Simulation summary

According to r²SCAN, a Zn atom (neighbours O at 1.84, 1.90 and 2.02 Å; nearest metal Zn at 2.88 Å; 2.37 Å from the defect) at an O vacancy (charge +2; the missing O was bonded to 1 In, 1 Ga and 1 Zn; nearest metals Zn at 2.4 Å, In at 2.5 Å, Ga at 2.7 Å, Zn at 3.0 Å and In at 3.2 Å) in InGaZnO4 in a low-density amorphous state at 5.53 g/cm³ (remark: not checked against measurements; a learned potential made the glass; without the cell's charged background, about 0.2 eV higher per unit of positive charge; with the core hole its sign may differ) has a Zn 1s BE shift (initial state only) vs. mean Zn BE of the defect-free film of 1.26 eV and a Zn 1s BE shift (initial state only, same atom, defective minus pristine) of 0.97 eV.